DFT results

Task: estimate the r²SCAN+rVV10 result for a two-dimensional structure of Cu1 S1 Tl1 [P4/nmm] (2L).
Answer: avg. NN distance r_NN 2.612 Å and height difference Δz between the highest and lowest atoms 14.06 Å

Q: What does r²SCAN+D3(BJ) give for a sheet of GeBiTe3 [P-31m] (3 layers)?
A: The avg. NN distance r_NN is 2.668 Å, the height difference Δz between the highest and lowest atoms is 18.57 Å and the average interlayer distance d is 7.274 Å.

Task: estimate the r2SCAN result for Ag1 Al1 Cu5 Pt1(11-20) [R3m] (4.2 Å slab).
Answer: avg. NN distance r_NN 2.483 Å, slab thickness d between the centres of the outermost atoms 2.487 Å and separation of the closest pair of atoms 2.424 Å

Q: What does r2SCAN give for the (10-11) surface of Sr4S3 [R-3m] (3.6 Å film)?
A: The avg. NN distance r_NN is 2.899 Å, the slab thickness d between the centres of the outermost atoms is 2.584 Å and the separation of the closest pair of atoms is 2.816 Å.

Task: estimate the HSE06 result for Al1 Ga1 N2(010) [Pna2_1] (9.4 Å slab).
Answer: avg. NN distance r_NN 1.854 Å, slab thickness d between the centres of the outermost atoms 7.908 Å and separation of the closest pair of atoms 1.778 Å

Q: What does r2SCAN give for Hf1 O8 Ti1 V2(010) [Cmmm] (9.9 Å slab)?
A: The avg. NN distance r_NN is 1.895 Å, the slab thickness d between the centres of the outermost atoms is 8.848 Å and the separation of the closest pair of atoms is 1.796 Å.

Q: What does HSE06 give for Cl2 Cs2 F4 Pt1(100) [I4/mmm] (10.4 Å slab)?
A: The avg. NN distance r_NN is 2.319 Å, the slab thickness d between the centres of the outermost atoms is 9.623 Å and the separation of the closest pair of atoms is 1.946 Å.

Q: What does r2SCAN give for Ga1 Hf1 Pd1 Ru1(100) [I-4m2] (4.2 Å slab)?
A: The avg. NN distance r_NN is 2.578 Å, the slab thickness d between the centres of the outermost atoms is 2.556 Å and the separation of the closest pair of atoms is 2.568 Å.

Q: What does PBEsol give for Au1 C2 Cr4 Ga1(11-20) [P-6m2] (7.1 Å slab)?
A: The avg. NN distance r_NN is 2.083 Å, the slab thickness d between the centres of the outermost atoms is 5.723 Å and the separation of the closest pair of atoms is 1.874 Å.

Task: estimate the r2SCAN result for Al3 Ca2(100) [Fdd2] (7.6 Å slab).
Answer: avg. NN distance r_NN 2.833 Å, slab thickness d between the centres of the outermost atoms 6.215 Å and separation of the closest pair of atoms 2.582 Å

Q: What does HSE06 give for Ga5 N2 P3(100) [Imm2] (3.6 Å slab)?
A: The avg. NN distance r_NN is 2.025 Å, the slab thickness d between the centres of the outermost atoms is 3.052 Å and the separation of the closest pair of atoms is 1.842 Å.

Q: What does r2SCAN give for La2 Mg1 Zn1(110) [P4/mmm] (10.7 Å slab)?
A: The avg. NN distance r_NN is 3.201 Å, the slab thickness d between the centres of the outermost atoms is 8.279 Å and the separation of the closest pair of atoms is 3.081 Å.

Task: estimate the r2SCAN result for the (0001) surface of Ti3Nb2Al2 [R-3m] (6.7 Å film).
Answer: avg. NN distance r_NN 2.623 Å, slab thickness d between the centres of the outermost atoms 5.215 Å and separation of the closest pair of atoms 2.607 Å

Q: What does r2SCAN give for the (110) surface of Ti4Ta2C5 [C2/m] (13.3 Å film)?
A: The avg. NN distance r_NN is 2.064 Å, the slab thickness d between the centres of the outermost atoms is 12.31 Å and the separation of the closest pair of atoms is 1.977 Å.

Task: estimate the r2SCAN result for the (110) surface of TaWGe2Si2 [P4/mmm] (6.9 Å film).
Answer: avg. NN distance r_NN 2.583 Å, slab thickness d between the centres of the outermost atoms 4.908 Å and separation of the closest pair of atoms 2.445 Å

Task: estimate the r²SCAN+D3(BJ) result for a two-dimensional structure of Ir1 S4 Sn1 [P2/m] (1L).
Answer: avg. NN distance r_NN 2.391 Å, height difference Δz between the highest and lowest atoms 2.768 Å, a-axis lattice constant 3.567 Å and b 6.265 Å

Q: What does PBEsol give for Nb1 Si4 Ti1(110) [F222] (4.1 Å slab)?
A: The avg. NN distance r_NN is 2.491 Å, the slab thickness d between the centres of the outermost atoms is 2.280 Å and the separation of the closest pair of atoms is 2.450 Å.

Q: What does HSE06 give for the (100) surface of Mg2CdS2Se [Cmc21] (18.5 Å film)?
A: The avg. NN distance r_NN is 2.457 Å, the slab thickness d between the centres of the outermost atoms is 16.93 Å and the separation of the closest pair of atoms is 2.355 Å.

Q: What does r2SCAN give for Ba5 O4(100) [I4/m] (8.7 Å slab)?
A: The avg. NN distance r_NN is 2.464 Å, the slab thickness d between the centres of the outermost atoms is 8.166 Å and the separation of the closest pair of atoms is 2.330 Å.

Q: What does r2SCAN give for Fe2 Mn1 Ni2(0001) [R-3m] (4.0 Å slab)?
A: The avg. NN distance r_NN is 2.318 Å, the slab thickness d between the centres of the outermost atoms is 2.986 Å and the separation of the closest pair of atoms is 2.272 Å.

Q: What does r²SCAN+rVV10 give for a two-dimensional structure of Br2 Cd1 O2 Sn2 [C2/m] (3L)?
A: The avg. NN distance r_NN is 2.344 Å, the height difference Δz between the highest and lowest atoms is 17.44 Å and the average interlayer distance d is 6.728 Å.

Q: What does r2SCAN give for the (11-20) surface of ZrIrAs [P-6m2] (8.7 Å film)?
A: The avg. NN distance r_NN is 2.571 Å, the slab thickness d between the centres of the outermost atoms is 6.851 Å and the separation of the closest pair of atoms is 2.439 Å.

Task: estimate the r2SCAN result for Ca1 Ga1 Sc1 Zn1(110) [F-43m] (12.2 Å slab).
Answer: avg. NN distance r_NN 2.902 Å, slab thickness d between the centres of the outermost atoms 10.67 Å and separation of the closest pair of atoms 2.795 Å

Task: estimate the r2SCAN result for the (010) surface of AgGa2Al3 [C2/m] (8.7 Å film).
Answer: avg. NN distance r_NN 2.738 Å, slab thickness d between the centres of the outermost atoms 6.932 Å and separation of the closest pair of atoms 2.714 Å

Q: What does r2SCAN give for the (11-20) surface of PbSnPo2 [R-3m] (9.2 Å film)?
A: The avg. NN distance r_NN is 3.070 Å, the slab thickness d between the centres of the outermost atoms is 7.405 Å and the separation of the closest pair of atoms is 3.044 Å.

Task: estimate the r2SCAN result for Al5 Co6 Ga1(010) [Cmmm] (6.0 Å slab).
Answer: avg. NN distance r_NN 2.415 Å, slab thickness d between the centres of the outermost atoms 4.204 Å and separation of the closest pair of atoms 2.378 Å

Q: What does r2SCAN give for Cu3 O4 Ti1(010) [Cm] (4.4 Å slab)?
A: The avg. NN distance r_NN is 1.833 Å, the slab thickness d between the centres of the outermost atoms is 4.383 Å and the separation of the closest pair of atoms is 1.777 Å.

Q: What does r2SCAN give for rock-salt zirconium nitride(001) [Fm-3m] (11.4 Å slab)?
A: The avg. NN distance r_NN is 2.254 Å, the slab thickness d between the centres of the outermost atoms is 9.323 Å and the separation of the closest pair of atoms is 2.192 Å.

Task: estimate the r2SCAN result for hexagonal Laves phase MgIr2(10-10) (4.5 Å slab).
Answer: avg. NN distance r_NN 2.598 Å, slab thickness d between the centres of the outermost atoms 3.016 Å and separation of the closest pair of atoms 2.395 Å

Q: What does PBEsol give for Al1 Co3 Sc2(10-10) [P6_3/mmc] (4.3 Å slab)?
A: The avg. NN distance r_NN is 2.376 Å, the slab thickness d between the centres of the outermost atoms is 3.163 Å and the separation of the closest pair of atoms is 2.202 Å.

Q: What does r2SCAN give for Ca2 Cu2 Sn1(010) [C2/c] (5.6 Å slab)?
A: The avg. NN distance r_NN is 2.649 Å, the slab thickness d between the centres of the outermost atoms is 3.416 Å and the separation of the closest pair of atoms is 2.492 Å.

Task: estimate the r2SCAN result for the (010) surface of MgIrP [P21/c] (10.3 Å film).
Answer: avg. NN distance r_NN 2.416 Å, slab thickness d between the centres of the outermost atoms 8.994 Å and separation of the closest pair of atoms 2.245 Å